When an interstitial Ni atom in monoclinic hafnium oxide [P2₁/c, #14] (N↑ − N↓ equivalent to 0 μB at q = +2 and 1 μB at q = +1) is calculated with HISS (remark: a lower electronic state was found; such values missed their lab check), the lattice relaxation energy in charge state +2, starting from the relaxed structure of charge state +1 is 1.47 eV, the dimensionless Huang–Rhys coupling constant S for the defect relaxing in charge state +2 from its charge +1 geometry is 27, the 1D effective phonon energy ħΩ, charge +2, +2/+1 CCD is 49 meV, the lattice relaxation energy in charge state +1, starting from the relaxed structure of charge state +2 is 1.48 eV, the dimensionless Huang–Rhys coupling constant S for the defect relaxing in charge state +1 from its charge +2 geometry is 30 and the 1D effective phonon energy ħΩ, charge +1, +2/+1 CCD is 44 meV.
We ran r²SCAN with half a core hole on an O atom (neighbours Ga at 1.84 Å (which has 4 O), Ga at 1.84 Å (4 O), Zn at 1.96 Å (5 O)) in a-InGaZnO (In:Ga:Zn = 1:4:1) (defect-free quenched model 6 in its rearranged, lower-energy state, convolved with a 1 eV broadening function, energy axis calibrated on the observed ZnO peak) (remark: not checked against measurements; a learned potential made the glass) and found that its absolute height of the 1st of 3 peaks in the oxygen K-edge absorption spectrum is 1.29 Mb, its O K-edge XAS peak cross-section (peak 2 of 3) is 1.21 Mb and its O K-edge NEXAFS cross section at the 3rd of 3 maxima is 0.51 Mb.
When the complex formed by Ge replacing Y and Ca replacing Y in bixbyite yttrium oxide (charge 0, on the Y site with 6 O at 2.25 to 2.33 Å, atom: Ca with 6 O at 2.27 to 2.62 Å, part of the defect) is calculated with r²SCAN, the ground-state partial charge on calcium from Bader analysis is 1.57 e.
We ran r²SCAN on interstitial Au in Zn2SnO4 [P4122] (remark: the guest may have taken a host atom's site) and found that its Au–O nearest-neighbour bond length for charge +5 is 1.99 Å and its Au–O nearest-neighbour bond length for charge +4 is 2.01 Å.
When the complex formed by a N vacancy and Al replacing Ga in gallium nitride (N↑ − N↓ equivalent to 0 μB at q = +3 and 1 μB at q = +2) is calculated with DD-r²SCAN (remark: one charge is never the lowest (negative U); the pair isn't bound at some charges; such barriers missed their lab check, and real ones can be far lower), the non-radiative electron-capture barrier by Marcus theory, starting from charge state +3 is 0.89 eV, the classical hole-capture energy barrier from the crossing of the configuration-coordinate curves, initial charge +2 is 0.00 eV and the Marcus hole-capture barrier, q = +2 is 0.01 eV.
When an In atom (bonded to 5 O; 2.56 Å from the defect) at interstitial H (charge +1; as a hydroxyl; nearest metals In at 2.6 Å, Ga at 2.6 Å, Ga at 2.7 Å, In at 2.9 Å and In at 2.9 Å) in amorphous In-Ga oxide (In:Ga = 3:1) is calculated with LAK on r²SCAN geometries (remark: such values missed their lab check, which had only other elements; a learned potential made the glass), the ¹¹⁵In quadrupolar coupling constant C_Q is 177 MHz.
When an O atom (neighbours Ga at 1.78 Å (which has 4 O), Zn at 1.95 Å (5 O), Zn at 1.97 Å (4 O); 3.54 Å from the defect) at an O vacancy (charge 0; the missing O was bonded to 3 Ga and 1 Zn; nearest metals Ga at 1.6 Å, Ga at 1.8 Å, Ga at 2.1 Å, Zn at 2.7 Å and Ga at 3.5 Å) in a-Ga-Zn-O (cation ratio Ga:Zn = 5:1) (convolved with a 1 eV broadening function, energies calibrated on the observed peak of ZnO) is calculated with r²SCAN with a full core hole (remark: not checked against measurements; a learned potential made the glass), the absolute height of the 1st of 3 peaks in the oxygen K-edge absorption spectrum is 0.89 Mb, the O K-edge XAS peak cross-section (peak 2 of 3) is 0.82 Mb and the O K-edge NEXAFS cross section at the 3rd of 3 maxima is 0.41 Mb.
We ran HSE06-D3(BJ)//r²SCAN+rVV10 on the reaction TiCl4 → TiCl3* + Cl* (dissociative adsorption) on monolayer MoS2, with one top S in 16 missing (A = 1.40 nm² per surface cell) (remark: r2SCAN+rVV10 missed its lab check on barriers; a spin crossing wasn't calculated; its electronic state is in doubt; the saddle may be that of another motion) and found that its activation energy of the reverse reaction is 0.47 eV.
When an O atom (bonded to 1 In and 3 Zn at 1.96 to 2.41 Å) in a-In-Zn-O (cation ratio In:Zn = 1:3) (melt-quench model no. 6, without defects) is calculated with LAK on r²SCAN geometries (remark: such values missed their lab check; a learned potential made the glass), the electric quadrupole coupling constant C_Q of the O-17 nucleus is -3.50 MHz.
When CH₃* + SiF₂* formation from SiF₂CH₃* on the (210) plane of HfSi with a terminating Si layer (unit cell edges b < c < a) is calculated with optB88-vdW//rev-vdW-DF2 (remark: not checked against measurements), the surface reaction energy ΔE, each adsorbate in its own cell is 0.84 eV.
When the transition state in the aqueous cleavage of the Ti-O bond of Ti(OH)3-OTi(OH)3 (a cluster model of TiO2) by acid hydrolysis with H3O⁺ (4 further explicit waters, etchant at 1 mol/L, hydrolysis; at this point: Ti-O breaks) is calculated with B3LYP-D4/C-PCM, the titanium–oxygen separation along the bond to the leaving group is 2.930 Å and the magnitude of the imaginary vibrational frequency is 100 cm⁻¹.
When the step edge parallel to [011] between (100) terraces of cubic cobalt [Fm3̄m, #225] (no reconstruction, monolayer-high, from the (7 1̄ 1) vicinal surface with 8.6 Å wide terraces) is calculated with GGA-PBEsol (remark: such dipoles came out smaller than the few measured ones), the step dipole moment per repeat unit (positive when it reduces the work function) is 0.074 D.
We ran r²SCAN+rVV10 on the reaction O-H* + Ti(C5Me5)(OMe)3 → O-Ti(OMe)3* + C5Me5H (first ligand exchange) on α-cristobalite SiO₂(101) surface with 4.9 single silanol groups/nm² (in-plane supercell area of 1.63 nm²) and found that its Hirshfeld partial charge of the reacting Ti at the TS is 0.92 e, its ε_HOMO of the product slab relative to the vacuum level after removal of any volatile product is -7.20 eV, its vacuum-aligned lowest empty level of the slab after reaction and purge of any gaseous product is -2.58 eV and its outward dipole moment change Δμ per cell after the reaction step, relative to the surface before it, excluding any gas-phase product is 0.61 e Å.
When CH₃CH₂OH* dissociation to CH₂CH₂OH* and H* on the Ir(111) surface with 1.9 preadsorbed EtCp ligands per nm² (in-plane cell area 1.61 nm²) is calculated with harmonic transition-state theory on optB88-vdW//rev-vdW-DF2 (remark: the same calculation in rev-vdW-DF2 missed its lab check on clean surfaces' barriers), the log10 of the forward rate coefficient in s⁻¹ at 200 °C is 1.4, the log10 of the forward rate coefficient in s⁻¹ at 300 °C is 3.1, the log10 of the forward rate coefficient in s⁻¹ at 400 °C is 4.2 and the log10(k_rev/s⁻¹) at 300 °C, per site at unit coverages is 5.5.
We ran HSE06 on r²SCAN+rVV10 geometries on wurtzite AlN alloyed with Li and P at 4.17% and 4.17% of the cation sites, respectively (σ = 0, Al₄₄Li₂P₂N₄₈ SQS (one configuration), lowest path found for P reversal of 48 f.u., no constraint on the path) and found that its calculated band gap (at the transition state) is 4.21 eV.
We ran G0W0@ωB97X-D3(BJ)//ωB97X-D3(BJ) on gaseous SiH3(StBu) (name: (tert-butanethiolato)silane) (remark: not checked against measurements) and found that its binding energy of the occupied level numbered 13 from the HOMO, degenerate sets counted once is 21.9 eV, its binding energy of the occupied level numbered 14 from the HOMO, degenerate sets counted once is 22.6 eV and its binding energy of the occupied level numbered 15 from the HOMO, degenerate sets counted once is 26.0 eV.